compound & case & theory & remark & result \\
\hline
Ga-doped antipolar orthorhombic Pbca Hf$_{0.5}$Zr$_{0.5}$O$_{2}$ with 6.25% Ga on the cation sites and 1.56% charge-compensating O vacancies on the O sites & in-plane lattice fixed to the polar phase's (001) plane at -3% biaxial strain, most stable orientation of this phase, one Hf$_{15}$Zr$_{15}$Ga$_{2}$O$_{63}$ special quasirandom structure & r2SCAN+rVV10 & - & average Bader charge of Ga 2.01 e; average Bader charge of Hf 2.72 e; average Bader charge of Zr 2.68 e; average Bader charge of O -1.35 e \\
B1-phase Ga$_{0.75}$Sc$_{0.25}$N with Y occupying 2.08% of cation sites & zero external stress, random alloy modelled by one Ga$_{35}$Sc$_{12}$YN$_{48}$ SQS & r2SCAN+rVV10 & - & average Bader charge of Ga 1.71 e; average Bader charge of Sc 1.92 e; average Bader charge of Y 2.00 e; average Bader charge of N -1.77 e \\
layered hexagonal (held flat) GaN with Er on 41.7% of the cation sites & stress-free, one quasi-random Ga28Er20N48 cell & r2SCAN+rVV10 & - & average Bader charge of Ga 1.61 e; average Bader charge of Er 1.93 e; average Bader charge of N -1.74 e \\
zincblende GaN with 16.7% Yb cation substitution & zero external stress, random alloy modelled by one Ga$_{40}$Yb$_{8}$N$_{48}$ SQS & r2SCAN+rVV10 & - & average Bader charge of Ga 1.63 e; average Bader charge of Yb 1.92 e; average Bader charge of N -1.68 e \\
wurtzite GaN with B on 4.17% of the cation sites & (0001) film at -2% biaxial strain, one quasi-random Ga46B2N48 cell & r2SCAN+rVV10 & - & average Bader charge of Ga 1.67 e; average Bader charge of B 2.23 e; average Bader charge of N -1.69 e \\
wurtzite GaN doped with 8.33% La on the cation sites & (0001) layer biaxially strained by +3%, one Ga$_{44}$La$_{4}$N$_{48}$ quasirandom cell, no configurational averaging & r2SCAN+rVV10 & - & average Bader charge of Ga 1.63 e; average Bader charge of La 1.88 e; average Bader charge of N -1.65 e \\
layered hexagonal GaN alloyed with In (33.3% of the cation sublattice), flat layers imposed & epitaxially strained to the (0001) plane of the wurtzite phase at -2% biaxial strain, single Ga$_{32}$In$_{16}$N$_{48}$ SQS & r2SCAN+rVV10 & - & average Bader charge of Ga 1.62 e; average Bader charge of In 1.61 e; average Bader charge of N -1.62 e \\
wurtzite GaN with Ca on 8.33% of the cation sites and Si on 8.33% of the cation sites & stress-free, one quasi-random Ga40Ca4Si4N48 cell & r2SCAN+rVV10 & - & average Bader charge of Ga 1.66 e; average Bader charge of Ca 1.44 e; average Bader charge of Si 3.12 e; average Bader charge of N -1.76 e \\
layered hexagonal Ga$_{0.75}$Sc$_{0.25}$N alloyed with Lu (4.17% of the cation sublattice), flat layers imposed & zero external stress, random alloy modelled by one Ga$_{34}$Sc$_{12}$Lu$_{2}$N$_{48}$ SQS & r2SCAN+rVV10 & - & average Bader charge of Ga 1.67 e; average Bader charge of Sc 1.90 e; average Bader charge of Lu 1.96 e; average Bader charge of N -1.74 e \\
Ga-doped polar orthorhombic ZrO$_{2}$ (Pca2₁) with Ga on 6.25% of cation sites and charge-compensating vacancies on 1.56% of O sites & (111) layer biaxially strained by +3%, one Zr$_{30}$Ga$_{2}$O$_{63}$ quasirandom cell, no configurational averaging & r2SCAN+rVV10 & the polar phase is strongly distorted & average Bader charge of Ga 2.00 e; average Bader charge of Zr 2.69 e; average Bader charge of O -1.34 e \\
B1-phase Ga$_{0.75}$Sc$_{0.25}$N with Y occupying 4.17% of cation sites & zero external stress, random alloy modelled by one Ga$_{34}$Sc$_{12}$Y$_{2}$N$_{48}$ SQS & r2SCAN+rVV10 & - & average Bader charge of Ga 1.70 e; average Bader charge of Sc 1.92 e; average Bader charge of Y 2.01 e; average Bader charge of N -1.77 e \\
wurtzite GaN doped with 8.33% Y on the cation sites & (0001) layer biaxially strained by +2%, one Ga$_{44}$Y$_{4}$N$_{48}$ quasirandom cell, no configurational averaging & r2SCAN+rVV10 & - & average Bader charge of Ga 1.65 e; average Bader charge of Y 2.02 e; average Bader charge of N -1.68 e \\
planar-constrained hexagonal h-GaN with 4.17% of the cations replaced by Zn and 2.08% by Ta & zero external stress, random alloy modelled by one Ga$_{45}$Zn$_{2}$TaN$_{48}$ SQS & r2SCAN+rVV10 & - & average Bader charge of Ga 1.70 e; average Bader charge of Zn 1.14 e; average Bader charge of Ta 2.56 e; average Bader charge of N -1.70 e \\
layered hexagonal Ga$_{0.75}$Sc$_{0.25}$N alloyed with Gd (16.7% of the cation sublattice), flat layers imposed & zero external stress, random alloy modelled by one Ga$_{28}$Sc$_{12}$Gd$_{8}$N$_{48}$ SQS & r2SCAN+rVV10 & - & average Bader charge of Ga 1.63 e; average Bader charge of Gd 1.88 e; average Bader charge of Sc 1.90 e; average Bader charge of N -1.74 e \\
rock salt GaN with Mg on 16.7% of the cation sites and Zr on 16.7% of the cation sites & stress-free, one quasi-random Ga32Mg8Zr8N48 cell & r2SCAN+rVV10 & - & average Bader charge of Ga 1.71 e; average Bader charge of Zr 2.38 e; average Bader charge of Mg 1.72 e; average Bader charge of N -1.82 e \\
amorphous Ga-Zn oxide (Ga:Zn = 1:1) & - & r²SCAN & a learned potential made the glass & average Bader charge of Ga 1.95 e; average Bader charge of Zn 1.32 e; average Bader charge of O -1.31 e \\
rock salt GaN with Ca on 4.17% of the cation sites and Ti on 4.17% of the cation sites & stress-free, one quasi-random Ga44Ca2Ti2N48 cell & r2SCAN+rVV10 & - & average Bader charge of Ga 1.74 e; average Bader charge of Ti 2.12 e; average Bader charge of Ca 1.42 e; average Bader charge of N -1.75 e \\
wurtzite GaN doped with 8.33% Sc on the cation sites & (0001) layer biaxially strained by +2%, one Ga$_{44}$Sc$_{4}$N$_{48}$ quasirandom cell, no configurational averaging & r2SCAN+rVV10 & - & average Bader charge of Ga 1.65 e; average Bader charge of Sc 1.91 e; average Bader charge of N -1.68 e \\
wurtzite GaN with Mg on 2.08% of the cation sites and O on 2.08% of the anion sites & stress-free, one quasi-random Ga47MgN47O cell & r2SCAN+rVV10 & - & average Bader charge of Ga 1.67 e; average Bader charge of Mg 1.70 e; average Bader charge of N -1.68 e; average Bader charge of O -1.42 e \\
rock salt GaN with Zn on 6.25% of the cation sites and compensating vacancies on 2.08% of the N sites & stress-free, one quasi-random Ga45Zn3N47 cell & r2SCAN+rVV10 & - & average Bader charge of Ga 1.74 e; average Bader charge of Zn 1.21 e; average Bader charge of N -1.75 e \\
layered hexagonal GaN alloyed with Sc (50% of the cation sublattice), flat layers imposed & epitaxially strained to the (0001) plane of the wurtzite phase at 0% biaxial strain, single Ga$_{24}$Sc$_{24}$N$_{48}$ SQS & r2SCAN+rVV10 & - & average Bader charge of Ga 1.67 e; average Bader charge of Sc 1.87 e; average Bader charge of N -1.77 e \\
layered hexagonal Ga$_{0.75}$Sc$_{0.25}$N alloyed with Lu (16.7% of the cation sublattice), flat layers imposed & zero external stress, random alloy modelled by one Ga$_{28}$Sc$_{12}$Lu$_{8}$N$_{48}$ SQS & r2SCAN+rVV10 & - & average Bader charge of Ga 1.65 e; average Bader charge of Lu 1.95 e; average Bader charge of Sc 1.90 e; average Bader charge of N -1.76 e \\
planar-constrained hexagonal h-GaN with 25% of the cations replaced by Zn and 25% by Hf & zero external stress, random alloy modelled by one Ga$_{24}$Zn$_{12}$Hf$_{12}$N$_{48}$ SQS & r2SCAN+rVV10 & - & average Bader charge of Ga 1.68 e; average Bader charge of Zn 1.13 e; average Bader charge of Hf 2.36 e; average Bader charge of N -1.71 e \\
layered hexagonal GaN, held flat, with Ge substituted on 12.5% of cation sites and 4.17% of cation sites left vacant for charge compensation & zero external stress, random alloy modelled by one Ga$_{40}$Ge$_{6}$N$_{48}$ SQS & r2SCAN+rVV10 & - & average Bader charge of Ga 1.71 e; average Bader charge of Ge 2.12 e; average Bader charge of N -1.69 e \\